First-principles data

1. ZrGe2O6 (P-31m): r2SCAN+rVV10 computed least direct gap 4.34 eV
2. V6AlSn (P4/mmm): r²SCAN (remark: the magnetic order is undecided) magnetic moment 0.08 μB/atom